Calculated properties

Within DFT-PBEsol, RbK₃Ge₂As₄ [Cm] (+2% uniaxial strain along [100], other dimensions held) (remark: doubtful) is found to have a mean high-frequency relative permittivity of 7.156 and an isotropically averaged refractive index n(λ → ∞) of 2.675. CaHgCl2 [R-3m] was studied in DFT (LDA), where its mean high-frequency relative permittivity equals 3.264, its isotropically averaged refractive index n(λ → ∞) equals 1.807 and its birefringence (n_e − n_o) equals -0.137. BiAg₅Ba₂Se₅S [Cm] was studied in DFT-PBEsol (remark: doubtful), where its mean high-frequency relative permittivity equals 10.74 and its isotropically averaged refractive index n(λ → ∞) equals 3.277. IrLiSe₂ [R3̄m] (-3% biaxial strain in the (11-20) plane) was studied in DFT-PBEsol (remark: doubtful), where its mean high-frequency relative permittivity equals 14.95 and its isotropically averaged refractive index n(λ → ∞) equals 3.866. Within DFT (LDA), tricalcium silicate [P4̄3m] is found to have a mean high-frequency relative permittivity of 3.357, an isotropically averaged refractive index n(λ → ∞) of 1.832 and a birefringence (n_e − n_o) of 0.000. In experiments on Ca3SiO5 (alite), the refractive index is 1.718 (at 589 nm). In experiments on Ca3SiO5 (hatrurite, R3m), the size of the birefringence is 0.006 (at 589 nm, approximate value, natural mineral). aluminum antimonate [P2/c] was studied in DFT-r2SCAN, where its mean high-frequency relative permittivity equals 3.752 and its isotropically averaged refractive index n(λ → ∞) equals 1.937. Within DFT-PBEsol, Al₂BeTe₃Se [P1] is found to have a mean high-frequency relative permittivity of 8.002 and an isotropically averaged refractive index n(λ → ∞) of 2.829. Within DFT-PBEsol, CdCaSrAsSb [Cmc2₁] (remark: doubtful) is found to have a mean high-frequency relative permittivity of 11.77 and an isotropically averaged refractive index n(λ → ∞) of 3.431.